Calculated properties

Calculations on a loss peak (mostly the O-H stretch of OH bonded to Hf) in the infrared difference spectrum (after less before, reacting groups only, field normal to the surface, 20 cm-1 line width) of the step OH* + CF3COOH → O2CCF3* + H2O on hydroxylated monoclinic HfO2(-111), with 2.3 terminal OH and 2.3 bridging OH per nm² (1.3 nm² cell) with r2SCAN+rVV10 (remark: not checked against measurements; the product may have lower forms) yield an integrated IR intensity of a single line as high as the loss peak, per cell of 8.8 km/mol. Calculations on the reaction cyclo[CCCHCHCH]* → CCHCHCHC* on Al/Ni-terminated NiAl(110) with r2SCAN+rVV10//rev-vdW-DF2 (remark: the same calculation in rev-vdW-DF2 missed its lab check) yield an activation energy from the adsorbed reactant of 0.76 eV.